Simulation summary

According to r2SCAN shifted to the HSE06 gap, Mg₂MnN₃ [Cmc2₁] has a refractive index na at 589 nm of 2.99, a RI at 589 nm (along b) of 2.76 and a refractive index along the c axis at 589 nm of 3.05.
At the r2SCAN+rVV10 level, YbCd₂Sb₂ [P3̄m1] shows a Pugh's ratio B/G of 2.34, a longitudinal sound velocity of 3.18 km/s, a shear sound velocity of 1.66 km/s, a mean sound velocity vm of 1.85 km/s, a Debye characteristic temperature of 182 K and a theoretical minimum κL of 0.39 W/m-K.
According to r2SCAN, VAl13 [C2/m] has a Re(ε) at 633 nm of -28 and an imaginary part of the dielectric function at 633 nm of 49.
According to r2SCAN, CaCuGe₂O₆ [C2/c] has a mh* (7° from a) of 2.5 m_0, a hole effective mass along b of 3.5 m_0 and a hole effective mass at 7° from the normal to the ab plane of 19 m_0.
According to r2SCAN, Sr₂YTcO₆ [P2₁/c] has a n(Y 4d) per atom summed over filled states of 1.3, an occupied Y 4d band centre relative to the VBM of -4.00 eV, a n(Tc 4d) per atom summed over filled states of 4.5, an occupied Tc 4d band centre relative to the VBM of -4.53 eV, a n(O 2p) per atom summed over filled states of 5.0 and an occupied O 2p band centre relative to the VBM of -3.51 eV.
According to r2SCAN, Ba₂TbTaO₆ [Fm3̄m] has a shortest Ta–O distance of 1.99 angstrom, a shortest Tb–O distance of 2.25 angstrom and a shortest Ba–O distance of 3.00 angstrom.
At the HSE06 level, Tl₃Dy₂AcTe₆ [C2/m] (remark: 4f levels left out) shows a calculated bandgap of 1.20 eV.
According to r2SCAN shifted to the HSE06 gap, CaLaMgNbO₆ [Cm] has a static refractive index n(0) of 2.06, an ion-clamped dielectric constant of 4.24, a refractive index n (λ = 589 nm) of 2.10, a birefringence in the long-wavelength limit of 0.035, a birefringence value (Δn) at λ = 589 nm of 0.037 and an Abbe no. of 32.
According to r2SCAN+rVV10 shifted to the HSE06 gap, Cs₃Eu₂Cl₉ [P3̄m1] has a refractive index for 589 nm light polarised normal to the c axis of 1.85 and a refractive index along the c axis at 589 nm of 1.84.
According to r2SCAN, Ba₄BiScTi₄O₁₅ [Cmmm] has a me* (DOS) of 2.3 m_0, an electron effective density of states (Nc) at room temperature of 8.7e+19 cm⁻³, an energy separation to the next conduction band of 0.00 eV, a valence-band hole effective mass of 2.1 m_0, a density-of-states mass md* for holes of 6.2 m_0 and a Nv at room temperature of 3.9e+20 cm⁻³.
At the r2SCAN+U level, NiSeO₂ [Pm] shows a bulk elastic modulus of 54 GPa.
At the r2SCAN level, IrPt₃Zn₄ [P4/mmm] shows a mean Bader basin volume V_Bader of Ir of 17.8 Å³, a mean Bader basin volume V_Bader of Pt of 18.2 Å³ and a mean Bader basin volume V_Bader of Zn of 10.0 Å³.